Relaxed structures from a DFT study of S on N's site in AlN (P63mc)

They can include metastable forms and reference structures, such as a clean host or a free molecule. Learned potentials proposed many of the starting structures, and made any amorphous part.

A periodic cell (Al80N79S, net moment 1 μB), relaxed in HSE06:
160
Lattice="-12.4285 0 0 6.2142 -5.3817 9.9579 -1.5536 13.4542 0" pbc="T T T"
Al -9.321 1.797 0.002
Al -3.107 1.796 0.008
Al -10.871 4.481 0.017
Al -7.77 4.484 0.012
Al -1.546 4.484 0.004
Al -12.423 7.166 0
Al -9.323 7.176 0.01
Al -6.218 7.184 0.019
Al -3.106 7.177 0.002
Al -7.771 9.869 0.005
Al -4.666 9.869 0.002
Al -6.224 12.554 0.004
N -10.839 -0.877 1.816
N -1.584 -0.88 1.84
N -1.549 9.833 1.843
N -7.767 -0.895 1.878
N -4.671 -0.896 1.902
N -9.316 1.793 1.886
N -6.2 1.802 1.879
N -3.11 1.796 1.902
N -0.011 1.79 1.88
N -10.869 4.473 1.914
N -7.769 4.483 1.91
N -4.665 4.488 1.898
N -1.55 4.482 1.903
N -9.322 7.172 1.907
N -6.22 7.183 1.915
N -3.106 7.174 1.904
N 0.006 7.162 1.9
N -10.879 9.851 1.876
N -7.773 9.872 1.907
N -4.661 9.872 1.907
Al -1.544 11.667 2.134
Al -10.878 0.906 2.466
Al -7.752 0.904 2.467
Al -4.664 0.901 2.487
Al -1.559 0.904 2.481
Al -9.315 3.571 2.513
Al -6.214 3.587 2.489
Al -3.11 3.593 2.48
Al 0 3.58 2.491
Al -10.869 6.266 2.494
Al -7.77 6.275 2.497
Al -4.666 6.279 2.483
Al -1.552 6.273 2.485
Al -9.326 8.967 2.492
Al -6.221 8.977 2.498
Al -3.107 8.966 2.476
Al 0.005 8.956 2.475
Al -10.869 11.649 2.46
Al -7.786 11.669 2.505
Al -4.671 11.668 2.481
N -9.27 -1.865 4.326
N -7.696 0.936 4.336
N 1.525 0.98 4.333
N -6.248 -1.777 4.4
N -3.155 -1.784 4.387
S 0.081 -1.743 4.381
N -4.651 0.904 4.39
N -1.593 0.944 4.387
N -9.305 3.561 4.411
N -6.207 3.6 4.391
N -3.116 3.611 4.383
N -0.009 3.593 4.391
N 1.57 6.248 4.393
N -7.767 6.272 4.397
N -4.677 6.278 4.385
N -1.557 6.273 4.388
N -9.32 8.949 4.393
N -3.126 8.935 4.384
N 0.017 8.904 4.382
N -6.221 8.979 4.397
Al -4.716 -0.889 4.98
Al -7.822 -0.836 5.011
Al -9.286 1.723 5.01
Al -6.198 1.808 4.97
Al -3.132 1.838 4.981
Al -0.008 1.802 4.978
Al -7.768 4.475 4.983
Al -4.668 4.493 4.972
Al -1.555 4.483 4.977
Al 1.568 4.451 4.977
Al -3.126 7.141 4.97
Al 0.022 7.121 4.975
Al -9.317 7.163 4.981
Al -6.224 7.18 4.976
Al -7.785 9.884 4.974
Al -4.666 9.871 4.979
Al 1.555 9.851 4.969
Al -1.775 -0.762 5.074
Al 1.974 -0.655 5.14
Al -1.546 9.614 5.069
N -6.213 -3.585 6.873
N -3.1 -3.582 6.876
N -0.002 -3.622 6.917
N 3.101 -3.582 6.874
N -7.739 -0.908 6.929
N -4.656 -0.896 6.881
N -1.584 -0.88 6.921
N -6.212 1.789 6.874
N -3.108 1.799 6.883
N 0.001 1.791 6.887
N 3.114 1.821 6.928
N -7.762 4.492 6.891
N -4.658 4.481 6.871
N -1.554 4.482 6.878
N 1.549 4.482 6.878
N -9.322 7.173 6.888
N -6.213 7.177 6.882
N -3.107 7.171 6.869
N 0 7.171 6.873
N 1.558 -0.892 6.972
Al -6.216 8.978 7.448
Al -6.202 -1.797 7.482
Al -3.125 -1.798 7.497
Al -0.006 -1.795 7.469
Al 3.127 -1.791 7.505
Al -7.771 0.893 7.478
Al -4.663 0.896 7.473
Al -1.554 0.919 7.501
Al 1.564 0.916 7.509
Al -6.21 3.579 7.453
Al -3.106 3.591 7.47
Al 0 3.587 7.471
Al 3.104 3.6 7.471
Al -7.766 6.281 7.468
Al -4.657 6.27 7.45
Al -1.553 6.274 7.465
Al 1.547 6.27 7.459
Al -3.124 8.954 7.489
Al 0.019 8.957 7.489
Al 3.106 8.979 7.45
N -4.658 -4.468 9.34
N 4.656 -4.471 9.345
N -6.205 3.574 9.348
N -4.647 6.268 9.34
N -1.558 -4.489 9.372
N 1.56 -4.489 9.375
N -6.203 -1.794 9.381
N -3.109 -1.793 9.381
N -0.012 -1.796 9.369
N 3.111 -1.796 9.395
N -4.655 0.891 9.374
N -1.553 0.902 9.39
N 1.547 0.908 9.4
N 4.663 0.898 9.382
N -3.103 3.585 9.367
N -0.004 3.591 9.375
N 3.095 3.592 9.369
N -7.768 6.281 9.392
N -1.554 6.277 9.361
N 1.537 6.275 9.355
Al -6.216 -3.587 9.945
Al 4.665 4.449 9.906
Al -4.659 4.477 9.941
Al -6.178 7.197 9.892
Al 3.073 7.196 9.902
Al 0.002 -3.587 9.95
Al 1.547 -0.897 9.954
Al -3.104 7.171 9.951

A periodic cell (Al80N79S, charge +1), relaxed in HSE06:
160
Lattice="-12.4285 0 0 6.2142 -5.3817 9.9579 -1.5536 13.4542 0" pbc="T T T"
Al -12.429 1.787 0.005
Al -6.217 1.796 0.01
Al -3.109 1.801 0.016
Al -4.661 4.483 0.002
Al -6.208 7.17 0.001
Al -3.113 7.171 0.001
Al -7.767 9.872 0.01
Al -4.661 9.867 0.003
Al -1.554 9.871 0.009
Al -12.425 12.559 0.008
Al -9.323 12.558 0.01
Al -6.212 12.561 0.006
Al -3.111 12.557 0.004
N -10.874 4.44 1.83
N -9.284 7.198 1.83
N -0.036 7.198 1.83
N -10.873 -0.901 1.904
N -7.768 -0.902 1.906
N -4.657 -0.892 1.903
N -1.559 -0.898 1.901
N -9.318 1.784 1.897
N -6.216 1.795 1.907
N -3.107 1.799 1.91
N 0 1.785 1.902
N -7.773 4.487 1.902
N -4.661 4.483 1.903
N -1.548 4.487 1.902
N -6.21 7.175 1.898
N -3.111 7.176 1.898
N -10.875 9.859 1.901
N -7.763 9.871 1.905
N -4.661 9.869 1.901
N -1.557 9.87 1.904
Al -10.875 6.278 2.069
Al -10.873 0.891 2.487
Al -7.764 0.891 2.489
Al -4.66 0.9 2.494
Al -1.559 0.893 2.487
Al -9.32 3.575 2.473
Al -6.215 3.587 2.492
Al -3.106 3.59 2.493
Al 0 3.576 2.475
Al -7.761 6.282 2.475
Al -4.661 6.276 2.482
Al -1.56 6.283 2.475
Al -9.314 8.975 2.478
Al -6.211 8.97 2.486
Al -3.11 8.971 2.486
Al -0.007 8.975 2.478
Al -10.874 11.657 2.491
Al -7.762 11.666 2.488
Al -4.663 11.661 2.492
Al -1.557 11.666 2.485
S 1.553 6.277 4.329
N -9.321 -1.797 4.391
N -6.2 -1.776 4.389
N -3.113 -1.795 4.394
N -0.009 -1.773 4.385
N -7.752 0.88 4.39
N -4.659 0.904 4.396
N -1.573 0.886 4.389
N 1.555 0.89 4.391
N -9.3 3.537 4.383
N -0.022 3.538 4.384
N -6.217 3.586 4.394
N -3.105 3.59 4.395
N -7.721 6.283 4.385
N -4.661 6.271 4.38
N -1.6 6.285 4.385
N -9.292 9.014 4.387
N -6.21 8.968 4.39
N -3.11 8.972 4.391
N -0.03 9.015 4.388
Al -7.763 -0.907 4.974
Al -4.654 -0.884 4.984
Al -1.564 -0.898 4.976
Al 1.554 -0.903 4.979
Al -9.299 1.746 4.976
Al -0.023 1.746 4.975
Al -6.211 1.791 4.982
Al -3.111 1.797 4.982
Al -7.766 4.481 4.981
Al -4.661 4.482 4.974
Al -1.555 4.483 4.982
Al -6.175 7.177 4.98
Al -3.147 7.179 4.98
Al -7.738 9.907 4.976
Al -4.662 9.87 4.979
Al -1.582 9.911 4.98
Al 1.553 9.873 4.987
Al 1.554 4.199 5.081
Al -9.08 7.318 5.083
Al -0.242 7.319 5.084
N -6.211 -3.59 6.875
N -3.107 -3.594 6.876
N -0.002 -3.584 6.88
N 3.107 -3.592 6.886
N -7.77 -0.904 6.871
N -4.659 -0.894 6.892
N -1.552 -0.901 6.872
N 1.553 -0.9 6.879
N -6.213 1.793 6.89
N -3.107 1.795 6.891
N 0.001 1.79 6.874
N 3.107 1.79 6.874
N -7.775 4.489 6.879
N -4.661 4.491 6.871
N -1.546 4.49 6.879
N 1.554 4.453 6.92
N -9.297 7.191 6.922
N -6.212 7.174 6.88
N -3.108 7.175 6.88
N -0.025 7.192 6.923
Al -6.219 -1.797 7.458
Al -3.099 -1.802 7.456
Al -0.001 -1.791 7.473
Al 3.106 -1.792 7.471
Al -7.773 0.886 7.456
Al -4.66 0.898 7.476
Al -1.549 0.888 7.457
Al 1.553 0.891 7.468
Al -6.213 3.597 7.454
Al -3.108 3.598 7.454
Al -0.018 3.572 7.498
Al 3.125 3.572 7.498
Al -7.748 6.271 7.501
Al -4.66 6.279 7.475
Al -1.573 6.272 7.502
Al 1.553 6.278 7.467
Al -6.212 8.969 7.471
Al -3.108 8.97 7.473
Al -0.004 8.995 7.504
Al 3.109 8.992 7.501
N -1.538 0.889 9.35
N 4.644 0.889 9.349
N -6.217 3.608 9.348
N -3.104 3.608 9.349
N -4.661 -4.486 9.37
N -1.549 -4.489 9.371
N 1.554 -4.477 9.388
N 4.656 -4.481 9.386
N -6.228 -1.807 9.351
N -3.092 -1.808 9.35
N 0.001 -1.795 9.372
N 3.106 -1.794 9.371
N -4.66 0.897 9.41
N 1.553 0.895 9.367
N -0.005 3.585 9.383
N 3.112 3.585 9.383
N -7.766 6.28 9.385
N -4.66 6.281 9.372
N -1.555 6.28 9.386
N 1.552 6.278 9.362
Al -4.66 -0.948 9.895
Al -6.257 1.819 9.895
Al -3.064 1.819 9.895
Al -3.102 -3.598 9.955
Al -1.551 -0.9 9.953
Al 4.658 -0.9 9.953
Al -4.661 4.488 9.953

A periodic cell (Al80N79S, charge +1), relaxed in HSE06:
160
Lattice="-12.4285 0 0 6.2142 -5.3817 9.9579 -1.5536 13.4542 0" pbc="T T T"
Al -9.319 1.8 0.01
Al -6.213 1.795 0.003
Al -3.106 1.8 0.009
Al -10.875 4.486 0.01
Al -7.764 4.49 0.006
Al -4.663 4.486 0.004
Al -1.549 4.487 0.008
Al -9.323 7.179 0.01
Al -6.214 7.183 0.016
Al -3.106 7.17 0.005
Al -7.767 9.865 0.002
Al -9.314 12.553 0.001
Al -6.219 12.553 0.001
N -10.837 -0.874 1.83
N -1.588 -0.874 1.83
N -1.552 9.823 1.83
N -7.762 -0.896 1.897
N -4.663 -0.895 1.898
N -9.315 1.799 1.905
N -6.213 1.798 1.901
N -3.109 1.799 1.904
N 0.002 1.787 1.901
N -10.873 4.481 1.906
N -7.763 4.49 1.903
N -4.664 4.484 1.901
N -1.55 4.482 1.904
N -9.321 7.177 1.907
N -6.213 7.181 1.91
N -3.106 7.167 1.902
N 0.004 7.167 1.897
N -10.878 9.869 1.902
N -7.767 9.865 1.903
N -4.654 9.87 1.902
Al -1.552 11.661 2.069
Al -10.866 0.904 2.478
Al -7.763 0.898 2.486
Al -4.662 0.9 2.486
Al -1.559 0.904 2.478
Al -9.314 3.595 2.488
Al -6.215 3.59 2.492
Al -3.109 3.594 2.485
Al 0.002 3.585 2.491
Al -10.87 6.274 2.489
Al -7.766 6.283 2.494
Al -4.665 6.276 2.488
Al -1.55 6.274 2.487
Al -9.321 8.97 2.492
Al -6.212 8.972 2.493
Al -3.106 8.959 2.475
Al 0.002 8.958 2.473
Al -10.867 11.665 2.475
Al -7.766 11.659 2.482
Al -4.666 11.666 2.475
S 0.001 -1.795 4.329
N -9.274 -1.789 4.385
N -6.213 -1.8 4.38
N -3.152 -1.787 4.385
N -7.763 0.897 4.39
N -4.663 0.901 4.391
N -1.582 0.943 4.388
N 1.584 0.943 4.387
N -9.306 3.607 4.389
N -6.219 3.588 4.394
N -3.115 3.61 4.385
N 0.002 3.585 4.391
N -7.764 6.286 4.396
N -4.678 6.268 4.389
N -1.551 6.273 4.391
N 1.57 6.263 4.39
N -3.128 8.921 4.384
N 0.023 8.92 4.383
N -9.322 8.969 4.394
N -6.211 8.972 4.395
Al -7.727 -0.895 4.98
Al -4.699 -0.893 4.98
Al -9.29 1.836 4.976
Al -6.214 1.798 4.979
Al -3.134 1.84 4.98
Al 0.001 1.801 4.987
Al -7.76 4.499 4.984
Al -4.67 4.485 4.976
Al -1.552 4.48 4.979
Al 1.559 4.476 4.974
Al -3.128 7.129 4.975
Al 0.024 7.129 4.976
Al -9.316 7.174 4.982
Al -6.217 7.179 4.982
Al -7.767 9.865 4.974
Al -4.661 9.866 4.982
Al 1.557 9.864 4.981
Al -1.794 -0.752 5.084
Al 1.796 -0.754 5.083
Al -1.552 9.582 5.081
N -6.213 -3.58 6.871
N -3.098 -3.582 6.879
N 0.002 -3.618 6.92
N 3.101 -3.583 6.879
N -7.764 -0.897 6.88
N -4.661 -0.896 6.88
N -1.577 -0.879 6.923
N 1.58 -0.881 6.922
N -6.212 1.789 6.876
N -3.108 1.798 6.88
N 0.001 1.791 6.886
N 3.111 1.793 6.875
N -7.764 4.489 6.892
N -4.657 4.482 6.872
N -1.553 4.482 6.879
N 1.553 4.479 6.871
N -9.319 7.176 6.89
N -6.213 7.178 6.891
N -3.105 7.173 6.874
N 0.001 7.172 6.874
Al -6.212 -1.792 7.475
Al -3.125 -1.8 7.502
Al 0.001 -1.793 7.467
Al 3.128 -1.801 7.501
Al -7.764 0.898 7.471
Al -4.66 0.898 7.473
Al -1.556 0.923 7.504
Al 1.557 0.921 7.502
Al -6.204 3.581 7.456
Al -3.107 3.592 7.473
Al 0 3.59 7.471
Al 3.103 3.586 7.458
Al -7.765 6.281 7.475
Al -4.654 6.27 7.457
Al -1.552 6.274 7.468
Al 1.55 6.269 7.456
Al -6.214 8.981 7.454
Al -3.124 8.955 7.498
Al 0.02 8.955 7.498
Al 3.11 8.98 7.454
N -4.656 -4.463 9.349
N 4.659 -4.464 9.348
N -4.643 6.272 9.35
N 1.539 6.272 9.349
N -1.557 -4.487 9.383
N 1.559 -4.486 9.383
N -6.212 -1.79 9.372
N -3.107 -1.791 9.386
N 0 -1.794 9.362
N 3.111 -1.791 9.385
N -4.655 0.894 9.371
N -1.552 0.906 9.388
N 1.55 0.902 9.386
N 4.662 0.897 9.37
N -6.198 3.575 9.35
N -3.105 3.588 9.372
N 0 3.589 9.371
N 3.094 3.576 9.351
N -7.766 6.28 9.41
N -1.552 6.277 9.367
Al 4.663 4.435 9.895
Al -6.17 7.202 9.895
Al 3.066 7.202 9.895
Al -6.213 -3.583 9.953
Al -6.208 1.785 9.955
Al -4.657 4.482 9.953
Al 1.552 4.483 9.953
